We ran evGW0@r²SCAN on scheelite-type SrMoO4 and found that its theoretical band gap is 6.37 eV.
We ran r²SCAN+D3(BJ) on Au4Cu2Ga [No. 139] and found that its theoretical band gap is 0.00 eV.
When K2Ag2TiS4 [No. 21] is calculated with WC, the theoretical band gap is 1.55 eV.
When ZnZrNi2 [No. 123] is calculated with TPSS, the theoretical band gap is 0.00 eV.
When W2MoAl [No. 131] is calculated with HISS, the theoretical band gap is 0.00 eV.
We ran HSE06 on Ta3NbNi2 [No. 42] and found that its theoretical band gap is 0.00 eV.
We ran PBEsol on CdAs2 [No. 33] and found that its theoretical band gap is 0.87 eV. As measured, CdAs2 (I4122) has a band gap of 1.0 eV (298 K).
When AgZn2AlSe4 [No. 121] is calculated with HSE06, the theoretical band gap is 2.23 eV.
We ran optB86b-vdW on Sn3STe3Se2 [No. 1] and found that its theoretical band gap is 0.00 eV.
We ran PBEsol on MgSnTe2 [R-3m] (at 0.5 GPa) and found that its theoretical band gap is 0.00 eV.
When HfFe3Al2 [Cmmm] is calculated with PBEsol, the theoretical band gap is 0.00 eV.
When NiPtF6 [No. 148] (biaxially strained by +0.75% in the (10-10) plane) is calculated with HSE06, the theoretical band gap is 4.41 eV.
When NbRuAs [No. 216] is calculated with HSE06, the theoretical band gap is 1.07 eV.
We ran PBEsol on Ba4SbCl5 [No. 71] and found that its theoretical band gap is 1.18 eV.
When TaAsO5 [No. 129] is calculated with DSH, the theoretical band gap is 6.85 eV.
We ran HSE06 on TiMoP2 [No. 164] and found that its theoretical band gap is 0.00 eV.